Computed values

intermediate of the gas-phase ligand exchange Rh(MeCp)(chd) + AlH3 → RhH(chd) + AlH2(MeCp), singlet, with both the old and the new bonds; chd: 1,3-cyclohexadiene
functional: ωB97X-D3(BJ)
relative entropy at 298 K and 1 bar (vs. separated reactants): -160.5 J/(mol K)
d(Rh–Al) of the additional bond between the reactants: 2.38 Å
Rh-Al MBO (additional reactant–reactant bond): 0.52
d(Rh–H) of the additional bond between the reactants: 1.73 Å
Rh-H MBO (additional reactant–reactant bond): 0.41
Hirshfeld charge of the first reactant fragment: 0.05 e

gas-phase reaction BiPh3 → BiPh2 + Ph
functional: a collision-limit estimate on CCSD(T)//PBE0-D3(BJ)
remark: not checked against measurements
maximum possible log10 k∞ at 200 °C, k∞ in s⁻¹: -8.7
maximum possible log10 k∞ at 300 °C, k∞ in s⁻¹: -3.6
maximum possible log10 k∞ at 400 °C, k∞ in s⁻¹: 0.0

P in hcp Ru at the symmetric tilt grain boundary with boundary plane (101̄1) and rotation axis [12̄10], substituting on the most open Ru site, one solute atom per 0.66 nm²
functional: DFT-r2SCAN
remark: this method missed its lab check
solute binding energy relative to a substitutional site in bulk Ru, negative if bound: 0.11 eV

gas-phase dissociative electron attachment e⁻ + Si(iBu)Cl2 → SiCl2 + iBu⁻
functional: PBE0-D3(BJ)//ωB97X-D3(BJ)
remark: not checked against measurements
thermochemical threshold at 0 K: 2.14 eV

reaction RhH(PF3)4(g) + SiCl4(g) + 3/2 H2(g) → RhSi(s) + 4 PF3(g) + 4 HCl(g)
functional: ωB97M-V with measured sublimation enthalpies and rev-vdW-DF2's formation energy of the solid
remark: this method missed its lab check
ΔrH(298 K): 2.94 eV

gaseous Pt(CH3)2(cod), cod: 1,5-cyclooctadiene
functional: ωB97M-V//PBE0-D3(BJ)
spin multiplicity (2S + 1) of the lowest-energy spin state: 1

HfZrO₄ (HZO) in Pc, Al-for-Hf substitution adjacent to H in an interstitial position (Al(Hf)–Hᵢ), an ordered alloy, in its lowest form at each charge
functional: DFT-HSE06
remark: not checked against measurements
change in charged-state formation energy at EF = VBM, q = -2, hydrostatic ΔV/V = -1.5%: 18 meV
change in charged-state formation energy at EF = VBM, q = -2, hydrostatic ΔV/V = +1.5%: -35 meV
formation energy at -2% (001) biaxial strain relative to the unstrained crystal, charge state -2, Fermi level at the valence band maximum: -199 meV
formation energy at +2% (001) biaxial strain relative to the unstrained crystal, charge state -2, Fermi level at the valence band maximum: -58 meV
ΔEf (q = -2, EF = E_VBM) at -1% strain under uniaxial stress along [100]: -26 meV
ΔEf (q = -2, EF = E_VBM) at +1% strain under uniaxial stress along [100]: -9 meV

stepped Si(001)-(2×1) with nonrebonded SB steps, H-terminated except at the reaction site, reaction BH3(g) → BH2* + H* (dissociative adsorption) at two neighbouring atoms of a step's edge (bare Si and bare Si), 4.73 nm² cell
functional: r²SCAN+rVV10
remark: not checked against measurements
adsorption energy before reaction (negative if bound): -1.08 eV
reaction energy relative to the separated reactants: -2.06 eV

the (30-32) twin boundary in WC-type TaN
functional: PBEsol + Landauer transport
remark: the same calculation in r2SCAN missed its lab check on pure metals' clean boundaries; a lower structure may exist; sensitive to the cell, as the crystal has few channels; its magnetic state is unsure
RA: 93.9 fΩ m²
mean reflection coefficient for electrons: 80.0 %
area-normalised Landauer conductance, G/A: 0.008519 ×10¹⁵ S/m²

CHNH₂* on Al/Ir-terminated IrAl(110)
functional: RPBE//rev-vdW-DF2
remark: the same calculation in rev-vdW-DF2 missed its lab check
formation energy relative to CH₄(g), NH₃(g) and H₂(g): 1.31 eV

slab model of the monoclinic HfO₂ (010) surface (P21/c, free-standing, 2 cation layers), bare
functional: one-shot HSE06 on r²SCAN+rVV10 orbitals and geometries
remark: not checked against measurements; it may have no barrier to the lower form; only metastable
specific surface energy (mean of both faces): 2.17 J/m²
energy above the bulk monoclinic (P21/c) polymorph: 1788.4 meV per cation

Σ9 (114)[1-10] symmetric tilt grain boundary in diamond-cubic Ge
functional: DFT-r2SCAN
remark: a lower structure may exist; may depend on the cell's size; the boundary is a wide layer
distance from the center of the largest interstitial hole to the nearest nucleus: 3.05 Å

low-density non-crystalline InGaZnO₄ (mass density 5.24 g/cm³), O atom (bonded to 1 In and 3 Zn at 2.05 to 2.07 Å), defect-free, quenched sample 1
functional: DFT-r2SCAN
remark: such values missed their lab check; a learned potential made the glass
electric quadrupole coupling constant C_Q of the O-17 nucleus: 2.63 MHz
quadrupolar asymmetry: 0.54

H-passivated Si(001)-2×1, except at the reaction site, with a single C atom in the closest non-bonded top-layer site of the same type, reaction SiH2Cl2(g) → SiH2Cl* + Cl* (dissociative adsorption) at the two atoms of one dimer (bare Si and bare Si), 2.36 nm² cell
functional: HSE06-D3(BJ)//r²SCAN+rVV10 with a ωB97M-V cluster correction
remark: r2SCAN+rVV10 missed its lab check on barriers
transition-state energy relative to the adsorbed state: 0.17 eV
TS energy vs. separated reactants: -0.40 eV
reverse barrier height Eb,rev: 2.08 eV
maximum uphill energy along the reaction pathway, from any state to any later one: 0.17 eV

aqueous cleavage of the Ti-N bond of Ti(NH2)3-NHTi(NH2)3 (a cluster model of a nitrogen-rich nitride of Ti) by H3PO4, 3 further explicit waters, etchant at 1 mol/L, a path on which the metal first binds the new group
functional: ωB97M-V/SMD//B3LYP-D4
remark: this method missed its lab check; in ωB97M-V/SMD it lies below a neighboring minimum, so is no barrier from that side; includes the metal's uptake of water; the metal may hold too few waters; forms with a further bridge, which can be much lower, were left out
ΔG_TS1 relative to the sum of the isolated reactants (Ti–O bond making, T = 25 °C): -378.2 kJ mol⁻¹

Si-N bond-breaking reaction in wet etching of silicon nitride by aqueous F⁻ (cluster model Si(NH₂)₂F-NHSiH₃), 1 further explicit water, etchant at 1 mol/L, associative path
functional: r²SCAN-D4/SMD//B3LYP-D4
remark: this method missed its lab check; with so few waters the separated reactants lie too high, so the etchant seems too reactive; ωB97M-V's Si-N barriers are far below those from measured etch rates
overall free-energy barrier ΔG‡ (25 °C, largest climb from the reactants or any earlier minimum): 84.6 kJ mol⁻¹
log₁₀(k_TST/s⁻¹) per bond (25 °C, [etchant] = 1 M): -2.0

CH₂CO* + O* → CHCO* + OH* on Ni(111)
functional: RPBE//rev-vdW-DF2
remark: not checked against measurements
reaction energy relative to isolated adsorbed species, without coadsorbate interactions: -0.17 eV

CsCl-type CaCd, r2SCAN structure
functional: PBEsol + Boltzmann transport with a constant mean free path
remark: the same calculation in r2SCAN missed its lab check
apparent carrier concentration from the magnitude of the mean Hall coefficient at 295 K: 11.2 ×10²² cm⁻³
Hall mobility at 295 K normalized to a 1 nm mean free path: 0.515 cm² V⁻¹ s⁻¹

a-SiO₂ with 4.1 surface OH sites per nm², band of the antisymmetric Si-O stretch of O bonded to two Si (one mode per cell) at the reacting site after the step O-H* + SiPh(OMe)3 → O-SiPh(OMe)2* + MeOH, 1.5 nm² cell
functional: rev-vdW-DF2
remark: not checked against measurements; one small patch, and a learned potential made the glass; the product may have lower forms
infrared intensity per cell for polarization perpendicular to the surface: 230 km/mol

hexagonal gallium nitride, Ga vacancy (V(Ga)), charge -1, spin 1, about Cs symmetry, nucleus: N with 3 Ga at 1.92 to 1.93 Å, with the most spin, mean of 2 alike
functional: r²SCAN on HSE06 geometries
remark: in a test radical the isotropic part was over 25% off the all-electron value
isotropic part of the nitrogen-14 hyperfine tensor: 29.7 MHz
axial part b of the ¹⁴N hyperfine interaction (A∥ = a_iso + 2b): 18.0 MHz

c-[CCHCHCHCH]* + O* → c-[CCCHCHCH]* + OH* on Rh(211)
functional: rev-vdW-DF2
remark: this method missed its lab check
ΔE‡ from the separately adsorbed reactants: 1.50 eV

an 8-layer stack of MoS2 in AbA BcB CaC AbA BcB CaC AbA BcB stacking, sites lettered from the bottom, anions in capitals
functional: r²SCAN+rVV10
remark: not checked against measurements
contribution of layer 3 from the bottom to the conduction band minimum: 0.00 %
contribution of layer 4 from the bottom to the conduction band minimum: 0.00 %
contribution of layer 5 from the bottom to the conduction band minimum: 0.00 %
contribution of layer 6 from the bottom to the conduction band minimum: 0.00 %
contribution of layer 7 from the bottom to the conduction band minimum: 0.00 %
contribution of layer 8 from the bottom to the conduction band minimum: 0.00 %

an O vacancy in amorphous In-Zn oxide (In:Zn = 1:1), 162-atom sample no. 7, Fermi level at the conduction band minimum, against ½O2
functional: DFT-HSE06
remark: a learned potential made the glass; not checked against measurements; corrected for the glass's own relaxation
combined formation (lowest) and long-range migration energy, E_f + Eb, in the +2 charge state: 2.79 eV

the reaction Al(CH3)2* → Al(CH3)* + CH3* on Al/Sc-terminated Al3Sc(111)
functional: RPBE//rev-vdW-DF2
Ea from the adsorbed reactant: 0.89 eV

N DB with two Si back bonds near the Si₃N₄/GaN interfaces on the polar faces, 5.5 Å into the amorphous Si3N4 from interface 1, the Ga face, (0001), of GaN against Si3N4, total charge 0, reaction: N• + H2 → N-H + H
functional: DFT-r2SCAN
remark: one path at one site in one model; the released atom ends up bonded, not free; not checked against measurements
TS energy referenced to the separated reactants, neutral dangling bond and gas-phase H₂: 1.13 eV
energy of the final state with respect to the neutral dangling bond plus free H₂: 0.06 eV
reaction energy referenced to isolated reactants, with the products fully separated: 0.03 eV

C₂H₅(ads) → C₂H₄(ads) + H(ads) on Al-terminated RuAl(100)
functional: harmonic transition-state theory on rev-vdW-DF2
remark: this method missed its lab check on barriers
log10(kf/s⁻¹) at 200 °C: 1.1
log10(kf/s⁻¹) at 300 °C: 3.2
log10(kf/s⁻¹) at 400 °C: 4.7
log10(k_rev/s⁻¹) at 300 °C, per site at unit coverages: 6.9

Ta2C in P-3m1, dissolved Al, rich limits set by the pure elements or spontaneous vacancies, ignoring other compounds
functional: optB86b-vdW on r²SCAN geometries
remark: the same calculation in r2SCAN missed its lab check
Ta-rich equilibrium activation enthalpy of diffusion via V_Ta, with its most stable site as the zero of energy: 8.20 eV
equilibrium Ea for Ta-vacancy-assisted diffusion from the ground-state site, C-rich: 7.20 eV

vitreous Al₂SiO₅, reaction Si-O + HF → Si-F + H-O of one molecule with one Si-O bond, lowest found in a search over such bonds
functional: rev-vdW-DF2 on r²SCAN+rVV10 geometries
remark: barely checked against measurements; a learned potential made the glass; probably about 0.2 eV too low, to judge by coupled cluster on molecules; the search is unsure in glasses with a metal; the molecule may have easier ways to react; the attacked bond doesn't fully break
ETS (vs. free gas + empty glass): -0.09 eV

ordered inverse spinel zinc orthostannate in P4₁22, Al-for-Zn substitution (Al(Zn)), on the 4a site with 6 O neighbours at a mean 2.13 Å
functional: r²SCAN with HSE06 band edges + a hydrogenic model with r²SCAN's band mass
remark: the host's gap may be too narrow; this method missed its lab check
E(+1/0) - E_VBM: 3.24 eV
E_CBM - E(+1/0): 0.03 eV

amorphous Al₂O₃ surface with OH at an areal density of 7.2 nm⁻², N atom (in C6H19AlN3; bonded to 2 C and Al, and to Al of the surface) of reacted Al(NMe2)3 (turned into C6H19AlN3 (with H from the slab, on Al and O)), coverage 0.90 per nm²
functional: PBEsol ΔSCF on r²SCAN+rVV10 geometries
remark: not checked against measurements; one small patch, and a learned potential made the glass; the surface is metastable, as it has a lower form; other products may be lower
shift in nitrogen 1s binding energy from that of N bonded to 2 C and Al in vapor-phase tris(dimethylamino)aluminum (TDMAA): 0.64 eV

H_O in a-InGaO (In:Ga = 2:1), mean over 8 sites with 2 In + 1 Ga around the site
functional: DFT-HSE06
remark: a learned potential made the glass; not checked against measurements
reaction energy per H for filling the vacancy from H₂ gas (negative = favorable), charge state 0 when empty and +1 when filled, Fermi level at the CBM: -0.64 eV
reaction energy per H for filling the vacancy from H₂ gas (negative = favorable), charge state +2 when empty and +1 when filled, Fermi level at the CBM: 0.08 eV

beryllium-doped wurtzite ZnO (8.33% of cation sites), (0001) film at +1% biaxial strain, one quasi-random Zn44Be4O48 cell, single domain
functional: DFT-PBEsol
remark: the same calculation in r2SCAN+rVV10 missed its lab check
d33,f (clamped film, out-of-plane): 6.40 pm/V